Task: estimate the transition-state theory with Eckart tunneling on PW6B95-D3(BJ)//ωB97X-D3(BJ) result for the gas-phase protolysis Si(CH3)(N(CH3)2)(OCH3)2 + CH3OH → Si(N(CH3)2)(OCH3)3 + CH4 (remark: the same calculation in ωB97M-V missed its lab check on rates).
Answer: log₁₀ of the rate coefficient in cm³ molecule⁻¹ s⁻¹ at 100 °C in the high-pressure limit -38.5, log₁₀ of the rate coefficient in cm³ molecule⁻¹ s⁻¹ at 200 °C in the high-pressure limit -33.8, log₁₀ of the rate coefficient in cm³ molecule⁻¹ s⁻¹ at 300 °C in the high-pressure limit -30.7 and log₁₀ of the rate coefficient in cm³ molecule⁻¹ s⁻¹ at 400 °C in the high-pressure limit -28.4

Q: What does r2SCAN+rVV10 give for B and Lu co-doped wurtzite AlN (16.7% and 16.7% of cation sites, respectively) (stress-free, one quasi-random Al32B8Lu8N48 cell)?
A: The ū (cell-averaged internal parameter) is 0.3880.